Calculated properties

[rev-vdW-DF2] Ag substituting for one Al atom at a depth of 4.4 Å in Al/Ir-terminated IrAl(110): height of Ag above the clean surface's top atoms = -4.39 Å, displacement of Ag from the lattice site = 0.01 Å, distance from Ag to the nearest Ir = 2.68 Å, distance from Ag to the nearest Al = 2.96 Å, Bader charge of Ag = -0.01 e, largest displacement of a host atom = 0.14 Å
[rev-vdW-DF2] Ag in place of one Si atom 3.1 Å below the Si-terminated PtSi(011) surface, axes b < a < c: height of Ag above the clean surface's top atoms = -2.96 Å, displacement of Ag from the lattice site = 0.10 Å, distance from Ag to the nearest Pt = 2.66 Å, distance from Ag to the nearest Si = 2.86 Å, Bader charge of Ag = 0.09 e, largest displacement of a host atom = 0.39 Å
[rev-vdW-DF2] Si-terminated MnP-type RhSi(011) with Ag substituted for one Rh atom 0.8 Å below the surface, crystal axes b, a, c in order of increasing length: height of Ag above the clean surface's top atoms = -0.34 Å, displacement of Ag from the lattice site = 0.46 Å, distance from Ag to the nearest Si = 2.49 Å, distance from Ag to the nearest Rh = 2.80 Å, Bader charge of Ag = -0.20 e, largest displacement of a host atom = 0.23 Å
[rev-vdW-DF2] Ag in place of one Rh atom 4.0 Å below the Rh(110) surface: height of Ag above the clean surface's top atoms = -3.89 Å, displacement of Ag from the lattice site = 0.06 Å, distance from Ag to the nearest Rh = 2.71 Å, Bader charge of Ag = 0.04 e, largest displacement of a host atom = 0.09 Å
[rev-vdW-DF2] Ag_Al defect in the topmost plane of the Al-terminated (100) surface of RuAl: height of Ag above the clean surface's top atoms = 0.53 Å, displacement of Ag from the lattice site = 0.53 Å, distance from Ag to the nearest Ru = 2.78 Å, distance from Ag to the nearest Al = 2.98 Å, Bader charge of Ag = -0.23 e, largest displacement of a host atom = 0.06 Å
[rev-vdW-DF2] substitutional Ag on one Al site 2.3 Å below the Al-terminated θ-CuAl2(001) surface: height of Ag above the clean surface's top atoms = -2.42 Å, displacement of Ag from the lattice site = 0.21 Å, distance from Ag to the nearest Al = 2.63 Å, distance from Ag to the nearest Cu = 2.64 Å, Bader charge of Ag = -0.78 e, largest displacement of a host atom = 0.22 Å
[rev-vdW-DF2] one Ag atom filling a monovacancy 2.1 Å beneath the Ru(0001) surface: height of Ag above the clean surface's top atoms = -2.07 Å, displacement of Ag from the lattice site = 0.01 Å, distance from Ag to the nearest Ru = 2.68 Å, Bader charge of Ag = -0.10 e, largest displacement of a host atom = 0.09 Å